[r2SCAN] Mn4Ta5W (P4/mmm), at p = 6 GPa: mean density of states in a window of roughly ±0.2 eV centred on E_F = 0.462 states/eV per atom
[LDA] AsBa (P63/mmc): mean density of states in a window of roughly ±0.2 eV centred on E_F = 0.764 states/eV per atom, Fermi velocity averaged over the Fermi surface = 3.051 10⁵ m/s
[r2SCAN] Ti2In (Cmcm) (remark: without LO-TO splitting): ω_max(Γ) = 271 1/cm
[LDA] CuPt-ordered Ga2PAs (R3m): volume = 21 Å³ per atom
[RPA@PBEsol] Co3Nb (I4/mmm) (remark: doubtful: it includes the strain energy of another functional's geometry): enthalpy of formation = 0.0 eV/atom [experiment: Co3Nb (phase not stated): formation enthalpy = -14.1 kcal/mol (298 K)]
[HSE06] Fe6PdPt (C2/m), ordered, space group C2/m (remark: doubtful: it includes the strain energy of another functional's geometry): enthalpy of formation = -0.2 eV/atom
[r2SCAN] La2PbZrO6 (R3): effective mass of electrons = 2.30 mₑ
[HSE06] GaPdV (P63/mmc) (remark: not the ground state; doubtful): mean density of states in a window of roughly ±0.2 eV centred on E_F = 0.576 states/eV per atom, elastic stiffness coefficient c11 = 279.4 GPa, elastic stiffness coefficient c12 = 152.2 GPa, elastic stiffness coefficient c13 = 131.9 GPa, elastic stiffness coefficient c33 = 249.0 GPa, elastic stiffness coefficient c44 = -8.40 GPa